First-principles data

corundum-type Ga2O3, B replacing Ga (B(Ga)), charge state +4, off-center B, free-carrier scattering neglected, defect concentration 1×10²⁰ cm⁻³ by r²SCAN + T-matrix and Boltzmann transport (remark: this method missed its lab check on dopants that give free carriers; the defect's scattering is probably a little low; rough, as an atom is too loosely held to be harmonic) -> average inverse relaxation time for phonon-defect scattering at 1.5 THz (force-constant change ΔK only) 300 ns⁻¹, average inverse relaxation time for phonon-defect scattering at 2 THz (force-constant change ΔK only) 240 ns⁻¹, average inverse relaxation time for phonon-defect scattering at 3 THz (force-constant change ΔK only) 220 ns⁻¹, average inverse relaxation time for phonon-defect scattering at 4 THz (force-constant change ΔK only) 180 ns⁻¹, average inverse relaxation time for phonon-defect scattering at 6 THz (force-constant change ΔK only) 190 ns⁻¹, average inverse relaxation time for phonon-defect scattering at 8 THz (force-constant change ΔK only) 200 ns⁻¹
InAs, Zn interstitial (Zn(i)), +2 charge state, 1 × 10²⁰ defects per cm³, excluding phonon scattering by free carriers by r²SCAN + T-matrix and Boltzmann transport (remark: this method missed its lab check on dopants that give free carriers; the defect's scattering is probably a little low; the host's gap nearly or wholly closes in this functional) -> average inverse relaxation time for phonon-defect scattering at 0.5 THz (force-constant change ΔK only) 0.022 ns⁻¹, average inverse relaxation time for phonon-defect scattering at 1 THz (force-constant change ΔK only) 2.1 ns⁻¹, average inverse relaxation time for phonon-defect scattering at 1.5 THz (force-constant change ΔK only) 48 ns⁻¹, average inverse relaxation time for phonon-defect scattering at 2 THz (force-constant change ΔK only) 35 ns⁻¹
InN, As replacing N (As(N)), neutral point defects, number density 1·10²⁰ cm⁻³ by HSE06 (partly with r²SCAN force constants) + T-matrix and Boltzmann transport (remark: the same calculation in r2SCAN missed its lab check) -> average inverse relaxation time for phonon-defect scattering at 0.5 THz (force-constant change ΔK only) 0.012 ns⁻¹, average inverse relaxation time for phonon-defect scattering at 1 THz (force-constant change ΔK only) 0.28 ns⁻¹, average inverse relaxation time for phonon-defect scattering at 1.5 THz (force-constant change ΔK only) 2.9 ns⁻¹, average inverse relaxation time for phonon-defect scattering at 2 THz (force-constant change ΔK only) 33 ns⁻¹, average inverse relaxation time for phonon-defect scattering at 3 THz (force-constant change ΔK only) 54 ns⁻¹, average inverse relaxation time for phonon-defect scattering at 4 THz (force-constant change ΔK only) 45 ns⁻¹
ZnInGaO4 (space group R3m), Zr on In's site, ordered model, charge +1, no free-carrier scattering, 1e20 defects/cm³ by r²SCAN + T-matrix and Boltzmann transport (remark: this method missed its lab check on dopants that give free carriers; the defect's scattering is probably a little low; the change in the bonds probably reaches beyond the atoms calculated; the real, disordered material conducts heat much less well) -> average inverse relaxation time for phonon-defect scattering at 0.5 THz (force-constant change ΔK only) 0.0032 ns⁻¹, average inverse relaxation time for phonon-defect scattering at 1 THz (force-constant change ΔK only) 0.050 ns⁻¹, average inverse relaxation time for phonon-defect scattering at 1.5 THz (force-constant change ΔK only) 0.29 ns⁻¹, average inverse relaxation time for phonon-defect scattering at 2 THz (force-constant change ΔK only) 6.1 ns⁻¹
GaSb, Na replacing Ga (Na(Ga)), q = -2, Na relaxed off-site to a vacancy–interstitial-like geometry, no electron–phonon scattering, defect density 1e20 cm⁻³ by PBEsol (partly with r²SCAN force constants) + T-matrix and Boltzmann transport (remark: the same calculation in r2SCAN missed its lab check on dopants that give free carriers; the defect's scattering is probably a little low; from a small supercell, whose images affect the defect strongly; the host's gap nearly or wholly closes in this functional) -> average inverse relaxation time for phonon-defect scattering at 0.5 THz (force-constant change ΔK only) 0.59 ns⁻¹, average inverse relaxation time for phonon-defect scattering at 1 THz (force-constant change ΔK only) 53 ns⁻¹, average inverse relaxation time for phonon-defect scattering at 1.5 THz (force-constant change ΔK only) 80 ns⁻¹, average inverse relaxation time for phonon-defect scattering at 2 THz (force-constant change ΔK only) 110 ns⁻¹, average inverse relaxation time for phonon-defect scattering at 3 THz (force-constant change ΔK only) 50 ns⁻¹
bixbyite In2O3 (space group Ia-3), Pb on In's site, C2-symmetric In site, charge +1, no free-carrier scattering, 1e20 defects/cm³ by PBEsol (partly with r²SCAN force constants) + T-matrix and Boltzmann transport (remark: the same calculation in r2SCAN missed its lab check on dopants that give free carriers; the defect's scattering is probably a little low) -> average inverse relaxation time for phonon-defect scattering at 0.5 THz (force-constant change ΔK only) 0.0025 ns⁻¹, average inverse relaxation time for phonon-defect scattering at 1 THz (force-constant change ΔK only) 0.040 ns⁻¹, average inverse relaxation time for phonon-defect scattering at 1.5 THz (force-constant change ΔK only) 0.20 ns⁻¹, average inverse relaxation time for phonon-defect scattering at 2 THz (force-constant change ΔK only) 0.68 ns⁻¹, average inverse relaxation time for phonon-defect scattering at 3 THz (force-constant change ΔK only) 4.8 ns⁻¹, average inverse relaxation time for phonon-defect scattering at 4 THz (force-constant change ΔK only) 7.5 ns⁻¹
zinc-blende ZnSe (space group F-43m), F on Se's site, charge +1, F relaxed off the site, no free-carrier scattering, 1e20 defects/cm³ by r²SCAN + T-matrix and Boltzmann transport (remark: this method missed its lab check on dopants that give free carriers; the defect's scattering is probably a little low; rough, as a distortion around the defect is nearly unstable) -> average inverse relaxation time for phonon-defect scattering at 0.5 THz (force-constant change ΔK only) 0.73 ns⁻¹, average inverse relaxation time for phonon-defect scattering at 1 THz (force-constant change ΔK only) 88 ns⁻¹, average inverse relaxation time for phonon-defect scattering at 1.5 THz (force-constant change ΔK only) 75 ns⁻¹, average inverse relaxation time for phonon-defect scattering at 2 THz (force-constant change ΔK only) 54 ns⁻¹, average inverse relaxation time for phonon-defect scattering at 3 THz (force-constant change ΔK only) 59 ns⁻¹
zinc-blende GeSi, C interstitial (C(i)), ordered approximant, q = +1 defect with 1 unpaired e⁻, 1E20 defects/cc, free-carrier scattering not included by r²SCAN + T-matrix and Boltzmann transport (remark: this method missed its lab check on dopants that give free carriers; leaves out scattering by the defect's spin or reorientation; the real, disordered material conducts heat much less well) -> average inverse relaxation time for phonon-defect scattering at 0.5 THz (force-constant change ΔK only) 0.032 ns⁻¹, average inverse relaxation time for phonon-defect scattering at 1 THz (force-constant change ΔK only) 0.64 ns⁻¹, average inverse relaxation time for phonon-defect scattering at 1.5 THz (force-constant change ΔK only) 6.1 ns⁻¹, average inverse relaxation time for phonon-defect scattering at 2 THz (force-constant change ΔK only) 80 ns⁻¹, average inverse relaxation time for phonon-defect scattering at 3 THz (force-constant change ΔK only) 66 ns⁻¹, average inverse relaxation time for phonon-defect scattering at 4 THz (force-constant change ΔK only) 56 ns⁻¹
AlSb, W replacing Al (W(Al)), charge state +1, 2 unpaired electrons, free-carrier scattering neglected, defect concentration 1 × 10²⁰ cm⁻³ by r²SCAN + T-matrix and Boltzmann transport (remark: this method missed its lab check on dopants that give free carriers; the defect's scattering is probably a little low; leaves out scattering by the defect's spin or reorientation) -> average inverse relaxation time for phonon-defect scattering at 0.5 THz (force-constant change ΔK only) 0.039 ns⁻¹, average inverse relaxation time for phonon-defect scattering at 1 THz (force-constant change ΔK only) 0.68 ns⁻¹, average inverse relaxation time for phonon-defect scattering at 1.5 THz (force-constant change ΔK only) 5.5 ns⁻¹, average inverse relaxation time for phonon-defect scattering at 2 THz (force-constant change ΔK only) 17 ns⁻¹, average inverse relaxation time for phonon-defect scattering at 3 THz (force-constant change ΔK only) 34 ns⁻¹
3C-SiC (space group F-43m), Ca replacing C (Ca(C)), charge state +2, off-center Ca, free-carrier scattering neglected, defect concentration 1×10²⁰ cm⁻³ by HSE06 (partly with r²SCAN force constants) + T-matrix and Boltzmann transport (remark: the same calculation in r2SCAN missed its lab check on dopants that give free carriers; the defect's scattering is probably a little low; from a small supercell, whose images affect the defect strongly) -> average inverse relaxation time for phonon-defect scattering at 2 THz (force-constant change ΔK only) 0.62 ns⁻¹, average inverse relaxation time for phonon-defect scattering at 3 THz (force-constant change ΔK only) 5.6 ns⁻¹, average inverse relaxation time for phonon-defect scattering at 4 THz (force-constant change ΔK only) 95 ns⁻¹, average inverse relaxation time for phonon-defect scattering at 6 THz (force-constant change ΔK only) 170 ns⁻¹, average inverse relaxation time for phonon-defect scattering at 8 THz (force-constant change ΔK only) 190 ns⁻¹, average inverse relaxation time for phonon-defect scattering at 12 THz (force-constant change ΔK only) 170 ns⁻¹
BN (space group F-43m), Fe replacing B (Fe(B)), charge state -1, 4 unpaired electrons, free-carrier scattering neglected, defect concentration 1 × 10²⁰ cm⁻³ by r²SCAN + T-matrix and Boltzmann transport (remark: this method missed its lab check on dopants that give free carriers; the defect's scattering is probably a little low; leaves out scattering by the defect's spin or reorientation) -> average inverse relaxation time for phonon-defect scattering at 3 THz (force-constant change ΔK only) 0.18 ns⁻¹, average inverse relaxation time for phonon-defect scattering at 4 THz (force-constant change ΔK only) 0.62 ns⁻¹, average inverse relaxation time for phonon-defect scattering at 6 THz (force-constant change ΔK only) 4.2 ns⁻¹, average inverse relaxation time for phonon-defect scattering at 8 THz (force-constant change ΔK only) 26 ns⁻¹, average inverse relaxation time for phonon-defect scattering at 12 THz (force-constant change ΔK only) 210 ns⁻¹, average inverse relaxation time for phonon-defect scattering at 16 THz (force-constant change ΔK only) 140 ns⁻¹
wurtzite BeO (space group P6_3mc), As interstitial (As(i)), +3 charge state, 1 × 10²⁰ defects per cm³, excluding phonon scattering by free carriers by PBEsol (partly with r²SCAN force constants) + T-matrix and Boltzmann transport (remark: the same calculation in r2SCAN missed its lab check on dopants that give free carriers; the defect's scattering is probably a little low) -> average inverse relaxation time for phonon-defect scattering at 3 THz (force-constant change ΔK only) 4.2 ns⁻¹, average inverse relaxation time for phonon-defect scattering at 4 THz (force-constant change ΔK only) 26 ns⁻¹, average inverse relaxation time for phonon-defect scattering at 6 THz (force-constant change ΔK only) 140 ns⁻¹, average inverse relaxation time for phonon-defect scattering at 8 THz (force-constant change ΔK only) 260 ns⁻¹, average inverse relaxation time for phonon-defect scattering at 12 THz (force-constant change ΔK only) 250 ns⁻¹, average inverse relaxation time for phonon-defect scattering at 16 THz (force-constant change ΔK only) 290 ns⁻¹
α-Al2O3 (space group R-3c), Cu interstitial (Cu(i)), charge state +2, 1 unpaired electron, free-carrier scattering neglected, defect concentration 1 × 10²⁰ cm⁻³ by HSE06 (partly with r²SCAN force constants) + T-matrix and Boltzmann transport (remark: the same calculation in r2SCAN missed its lab check on dopants that give free carriers; the defect's scattering is probably a little low; leaves out scattering by the defect's spin or reorientation) -> average inverse relaxation time for phonon-defect scattering at 2 THz (force-constant change ΔK only) 3.2 ns⁻¹, average inverse relaxation time for phonon-defect scattering at 3 THz (force-constant change ΔK only) 20 ns⁻¹, average inverse relaxation time for phonon-defect scattering at 4 THz (force-constant change ΔK only) 75 ns⁻¹, average inverse relaxation time for phonon-defect scattering at 6 THz (force-constant change ΔK only) 190 ns⁻¹, average inverse relaxation time for phonon-defect scattering at 8 THz (force-constant change ΔK only) 200 ns⁻¹, average inverse relaxation time for phonon-defect scattering at 12 THz (force-constant change ΔK only) 200 ns⁻¹